Calculated properties

half-Heusler TiPtGe [F-43m], +0.8% biaxial strain in the (001) plane by PBE+SOC (remark: doubtful) -> CBM effective mass 0.51 mₑ
LiGeTaO5 [C2/c] by GGA-PBEsol -> CBM effective mass 1.04 mₑ
In6TeSe2S3 [Cm], -2.4% uniaxial strain along [100] by PBE+D3(BJ) -> CBM effective mass 0.10 mₑ
CaMgW2O8 [I-4] by GGA-PBEsol (remark: doubtful) -> CBM effective mass 2.42 mₑ
Sn3GeO8 [C2/m] by GGA-PBEsol -> CBM effective mass 0.18 mₑ
Al3As2Sb [P3m1] by GGA-PBEsol (remark: doubtful) -> CBM effective mass 0.10 mₑ
Ga3AlO6 [Cm], +1.5% uniaxial strain along [001] by GGA-PBEsol -> CBM effective mass 0.27 mₑ
Al2CS [R3m], -1.2% biaxial strain in the (0001) plane by GGA-PBE -> CBM effective mass 0.33 mₑ
lanthanum orthoantimonate [Cmc21] by GGA-PBE -> CBM effective mass 0.52 mₑ
ScIn3O6 [Cm] by GGA-PBE -> CBM effective mass 0.25 mₑ
ZrSn2SiO8 [C2/m] by GGA-PBE -> CBM effective mass 0.30 mₑ
BAs [F-43m], on the lattice of BP by r²SCAN -> CBM effective mass 0.28 mₑ
GaAl2P3 [P3m1] by GLLB-SC -> CBM effective mass 0.36 mₑ
Y2In2AlN5 [Imm2], at 3 GPa by GGA-PBE -> CBM effective mass 0.20 mₑ
aluminum phosphide [Pa-3] by GGA-PBEsol -> CBM effective mass 0.21 mₑ
ScTaPd2Ge2 [R3m] by BLYP -> CBM effective mass 1.06 mₑ
InAl2Sb3 [P1], +4.5% uniaxial strain along [001] by GGA-PBE (remark: doubtful: it relaxed to a cell whose proportions differ from the given one's by over 8%) -> CBM effective mass 0.03 mₑ
Pb2ZrSnO6 [R3m] by GGA-PBE -> CBM effective mass 0.36 mₑ
YGaAlN3 [Imm2] by GGA-PBE -> CBM effective mass 0.18 mₑ
KBiZr2O6 [C2/m] by GGA-PBE -> CBM effective mass 1.33 mₑ
YSc3Al2N6 [Cm], -0.5% uniaxial strain along [001] by GGA-PBE -> CBM effective mass 0.30 mₑ
LuBiAl2O6 [R3], +2.4% biaxial strain in the (0001) plane by mBJ -> CBM effective mass 0.50 mₑ
Zn2HfTiO6 [C2/m] by GGA-PBE -> CBM effective mass 1.32 mₑ
Cs2PbSnCl6 [P4/m] by GGA-PBE -> CBM effective mass 0.27 mₑ
1:2 ordered perovskite barium magnesium niobate, at 10 GPa by GGA-PBEsol -> CBM effective mass 0.68 mₑ
Ge2CO6 [C222], on the lattice of Si2CO6 by GGA-PBE -> CBM effective mass 0.51 mₑ
PbAl2HfO6 [P4/mmm], at 2 GPa by r²SCAN -> CBM effective mass 0.56 mₑ
Ga3AlP3As [Cm], -3% uniaxial strain along [010] by WC -> CBM effective mass 0.39 mₑ
calcite-type strontium carbonate [R-3c], +1.5% uniaxial strain along [1-100] by GGA-PBEsol -> CBM effective mass 0.71 mₑ
AlSc4N5 [I4/m] by GGA-PBE (remark: doubtful: the gap is so narrow that the bands may be inverted) -> CBM effective mass 0.26 mₑ
SnSi2Ge3 [Cc], +0.75% biaxial strain in the (001) plane by GGA-PBE (remark: doubtful: the gap is so narrow that the bands may be inverted) -> CBM effective mass 0.12 mₑ
GeSi11 [Cm], +3.6% biaxial strain in the (001) plane by GFN1-xTB (tight binding) (remark: doubtful: the gap is so narrow that the bands may be inverted) -> CBM effective mass 0.39 mₑ